First-principles data

orthorhombic SrYAgTe2Se (space group Cmcm) | r2SCAN+rVV10 | elastic constant (C44) 21.8 GPa | elastic constant (C55) 23.8 GPa | elastic constant (C66) 34.4 GPa
Sc2CH2 (space group P-3m1) | r2SCAN | volume 10.8 Å³ per atom
monoclinic Cs2Na2PuS4 (space group C2/m) | r2SCAN+rVV10 | field gradient Vzz (Cs) -4.59 ×10²¹ V/m² | field gradient's asymmetry (Cs) 0.57 | quadrupole coupling size (Cs) 0.380 MHz | highest NQR line (Cs) 0.079 MHz | field gradient Vzz (Na) 0.54 ×10²¹ V/m² | field gradient's asymmetry (Na) 0.06
monoclinic wolframite-type copper tungstate | r2SCAN shifted to the HSE06 gap | refractive index at 589 nm (at 3° from c) 2.27 | refractive index at 589 nm (along b) 2.36 | refractive index at 589 nm (nearly perpendicular to the bc plane) 2.52
monoclinic BaP2 (space group C2/m) | r2SCAN+rVV10 | computed band gap 0.14 eV
monoclinic CaWN3 (space group C2/m) | r2SCAN | cohesive energy with spin-orbit coupling 5.63 eV/atom
tetragonal MgNb2Ru3 (space group P4/mmm) | r2SCAN | colour CIELAB (L*) 80 | colour CIELAB (a*) 0.00 | colour CIELAB (b*) -1 | colour CIELAB (C*) 1
orthorhombic Cr3MnB4 (space group Pmm2) | r2SCAN | plasma frequency 2.19 eV | rms Fermi velocity 1.77 ×10⁵ m/s | resistivity times mean free path 19.8 ×10⁻¹⁶ Ω m² | lowest plasma frequency 1.61 eV | highest plasma frequency 2.59 eV | resistivity times mean free path along best axis 14.5 ×10⁻¹⁶ Ω m²